{"compound": "Si vacancy near the interface of HfO2/SiO2 on (001)-oriented Si", "system": "in Si, d = 1.7 Å from interface 1 (top Si(001) face/SiO2), site CN = 4 (Si)", "method": "r2SCAN", "remark": "one site in one model; includes a wider rearrangement of the stack; not converged with the cell's size; the same calculation in HSE06 missed its lab check", "effective U for charge state -1 [eV]": 0.55}